Calculated properties

r²SCAN+rVV10 run on bulk solid phase of La₂O₃ (space group P-3m1), etch reaction 1/2 La2O3(s) + 3 Hacnac(g) → La(acnac)3(g) + 1.5 H2O(g) (acnac = 4-iminopent-2-en-2-olate) finished: overall ΔE per removed atom = 0.88 eV
ωB97M-V//r²SCAN+rVV10 run on bulk solid phase of Al₂O₃ (space group R-3c), etch reaction 1/2 Al2O3(s) + 3 HCl(g) + 2 PEt3(g) → AlCl3(PEt3)2(g) + 1.5 H2O(g) (remark: only r2SCAN+rVV10 has a lab check's verdict) finished: overall ΔE per removed atom = -0.80 eV
ωB97M-V//r²SCAN+rVV10 run on SnF₄(001) surface, reaction Sn* + 4 F* + 2 C2H6(g) → Sn vacancy + SnF2(C2H5)2(g) + 2 HF(g) at a top Sn atom (originally bonded to 6 F), 1.65 nm² surface cell (remark: r2SCAN+rVV10 missed its lab check on which materials etch) finished: overall ΔE per removed atom = 5.22 eV
rev-vdW-DF2//r²SCAN+rVV10 run on glassy GaF₃, reaction Ga* + 3 F* + PMe3(g) → Ga vacancy + GaF3(PMe3)(g) at a top Ga atom (originally bonded to 5 F), 1.39 nm² surface cell (remark: not checked against measurements; one site of one small amorphous model) finished: overall ΔE per removed atom = 0.81 eV
HSE06-D3(BJ)//r²SCAN+rVV10 run on SrF2(111), reaction Sr* + 2 F* + en(g) → Sr vacancy + SrF2(en)(g) (en = ethylenediamine) at a top Sr atom (originally bonded to 7 F), 1.29 nm² cell (remark: not checked against measurements) finished: overall ΔE per removed atom = 5.23 eV
ωB97M-V//r²SCAN+rVV10 run on α-AlF₃(011̄2), 5c site, reaction Al* + 3 F* + 2 CF3COOH(g) → Al vacancy + AlF(CF3COO)2(g) + 2 HF(g) at a top Al atom (originally bonded to 5 F), 1.92 nm² surface cell (remark: r2SCAN+rVV10 missed its lab check on which materials etch) finished: overall ΔE per removed atom = 5.41 eV
HSE06-D3(BJ)//r²SCAN+rVV10 run on CdF₂(111) surface, reaction Cd* + 2 F* + 2 HCl(g) → Cd vacancy + CdCl2(g) + 2 HF(g) at a top Cd atom (originally bonded to 7 F), 1.50 nm² surface cell (remark: r2SCAN+rVV10 missed its lab check on which materials etch) finished: overall ΔE per removed atom = 2.38 eV
RPBE//r²SCAN+rVV10 run on LiF(100) surface, reaction Li* + F* + CH3SH(g) → Li vacancy + Li(SCH3)(g) + HF(g) at a top Li atom (originally bonded to 5 F), 1.18 nm² surface cell (remark: r2SCAN+rVV10 missed its lab check on which materials etch) finished: overall ΔE per removed atom = 4.05 eV
r²SCAN+rVV10 run on In₂O₃(111) (bixbyite, Ia-3, fluorinated surface, 3.4 F/nm²), reaction In* + 3 F* + 2 THF(g) → In vacancy + InF3(THF)2(g) at a top In atom (originally bonded to 3 O and 3 F), 1.78 nm² surface cell (remark: not checked against measurements) finished: overall ΔE per removed atom = 4.19 eV
RPBE//r²SCAN+rVV10 run on CuCl₂(001) surface, reaction Cu* + 2 Cl* + 2 CH3SH(g) → Cu vacancy + Cu(SCH3)2(g) + 2 HCl(g) at a top Cu atom (originally bonded to 4 Cl), 1.67 nm² surface cell (remark: r2SCAN+rVV10 missed its lab check on which materials etch; a lower magnetic state may exist; its electronic state is in doubt) finished: overall ΔE per removed atom = 1.24 eV
HSE06-D3(BJ)//r²SCAN+rVV10 run on NiCl₂(101̄4) with a single extra NiCl₂ formula unit, reaction Ni* + 2 Cl* + 2 H(Me2amd)(g) → Ni(Me2amd)2(g) + 2 HCl(g) (Me2amd = N,N'-dimethylacetamidinate) at the added Ni atom (originally bonded to 4 Cl), 1.44 nm² surface cell (remark: r2SCAN+rVV10 missed its lab check on which materials etch) finished: overall ΔE per removed atom = 2.05 eV
HSE06-D3(BJ)//r²SCAN+rVV10 run on glassy HfOF₂, reaction Hf* + 4 F* + 2 pyridine(g) → Hf vacancy + HfF4(py)2(g) (py = pyridine) at a top Hf atom (originally bonded to 6 F), 1.39 nm² surface cell (remark: not checked against measurements; one site of one small amorphous model) finished: overall ΔE per removed atom = 0.42 eV
HSE06-D3(BJ)//r²SCAN+rVV10 run on δ-ZnCl₂(100) surface, reaction Zn* + 2 Cl* + PEt3(g) → Zn vacancy + ZnCl2(PEt3)(g) at a top Zn atom (originally bonded to 4 Cl), 1.82 nm² surface cell (remark: not checked against measurements) finished: overall ΔE per removed atom = 1.34 eV
HSE06-D3(BJ)//r²SCAN+rVV10 run on bulk solid phase of MgCl₂ (space group R-3m), etch reaction MgCl2(s) + CH3SH(g) → MgCl(SCH3)(g) + HCl(g) (remark: only r2SCAN+rVV10 has a lab check's verdict) finished: overall ΔE per removed atom = 3.64 eV
rev-vdW-DF2//r²SCAN+rVV10 run on Ni(111) with one atom added on the surface, reaction Ni* + 2 HCl(g) + 2 PMe3(g) → NiCl2(PMe3)2(g) + H2(g) at the added Ni atom (originally bonded to 3 Ni), 1.30 nm² surface cell (remark: not checked against measurements; another spin state is close in energy) finished: overall ΔE per removed atom = -3.18 eV
RPBE//r²SCAN+rVV10 run on fluorinated rutile SnO2(110), with 9.3 F per nm², reaction Sn* + 4 F* + 2 H(Me2amd)(g) → Sn vacancy + SnF2(Me2amd)2(g) + 2 HF(g) (Me2amd = N,N'-dimethylacetamidinate) at a top Sn atom (originally bonded to 5 O and 1 F), 1.29 nm² cell (remark: r2SCAN+rVV10 missed its lab check on which materials etch; sensitive to the slab's thickness) finished: overall ΔE per removed atom = 2.48 eV
ωB97M-V//r²SCAN+rVV10 run on bulk Fe2O3 (space group R-3c), etch reaction 1/2 Fe2O3(s) + 3 HCOOH(g) → Fe(HCOO)3(g) + 1.5 H2O(g) (remark: only r2SCAN+rVV10 has a lab check's verdict; the last uptake includes an O atom's return to its site) finished: overall ΔE per removed atom = 0.87 eV
rev-vdW-DF2//r²SCAN+rVV10 run on ScF₃(100) surface at a six-coordinate site, reaction Sc* + 3 F* + pyridine(g) → Sc vacancy + ScF3(py)(g) (py = pyridine) at a top Sc atom (originally bonded to 6 F), 1.62 nm² surface cell (remark: not checked against measurements; includes a rearrangement of the surface; the vacancy's form may be peculiar to r2SCAN+rVV10) finished: overall ΔE per removed atom = 2.81 eV
r²SCAN+rVV10 run on β-ZrF4(100) with one added ZrF4 unit, reaction Zr* + 4 F* + 3 HBr(g) → ZrFBr3(g) + 3 HF(g) at the added Zr atom (originally bonded to 6 F), 1.54 nm² cell (remark: this method missed its lab check on which materials etch) finished: overall ΔE per removed atom = 2.57 eV
rev-vdW-DF2//r²SCAN+rVV10 run on glassy ZrF₄, reaction Zr* + 4 F* + 2 NH3(g) → Zr vacancy + ZrF4(NH3)2(g) at a top Zr atom (originally bonded to 6 F), 1.39 nm² surface cell (remark: not checked against measurements; one site of one small amorphous model) finished: overall ΔE per removed atom = 0.71 eV
ωB97M-V//r²SCAN+rVV10 run on unmodified anatase TiO₂(101), reaction Ti* + 4 Htfac(g) → Ti vacancy holding 4 H + Ti(tfac)4(g) (tfac = trifluoroacetylacetonate) at a top Ti atom (originally bonded to 5 O), 1.55 nm² surface cell (remark: r2SCAN+rVV10 missed its lab check on which materials etch) finished: overall ΔE per removed atom = -1.16 eV
HSE06-D3(BJ)//r²SCAN+rVV10 run on fluorinated monoclinic ZrO₂(1̄11) surface at a F coverage of 18.0 nm⁻², reaction Zr* + 4 F* + 2 CH3OH(g) → Zr vacancy + ZrF2(OCH3)2(g) + 2 HF(g) at a top Zr atom (originally bonded to 6 F; already out on the surface, 6.4 Å from its lattice site), after surface restructuring, in a cell of 1.33 nm² (remark: r2SCAN+rVV10 missed its lab check on which materials etch; the surface has many rebuilt forms, and lower ones may exist; the surface is metastable, as it has a lower form) finished: overall ΔE per removed atom = 3.19 eV
HSE06-D3(BJ)//r²SCAN+rVV10 run on fluorinated β-phase Ga₂O₃(010) with 11.6 F per square nanometre, reaction Ga* + 3 F* + 3 Htfac(g) → Ga vacancy + Ga(tfac)3(g) + 3 HF(g) (tfac = trifluoroacetylacetonate) at a top Ga atom (originally bonded to 3 F and 2 O), 1.37 nm² surface cell (remark: r2SCAN+rVV10 missed its lab check on which materials etch; the surface is metastable, as it has a lower form) finished: overall ΔE per removed atom = 3.08 eV
RPBE//r²SCAN+rVV10 run on CuCl(110) surface, reaction Cu* + Cl* + pyridine(g) → Cu vacancy + CuCl(py)(g) (py = pyridine) at a top Cu atom (originally bonded to 3 Cl), 1.60 nm² surface cell (remark: not checked against measurements; the whole slab distorted, so it may not be the real surface) finished: overall ΔE per removed atom = -0.19 eV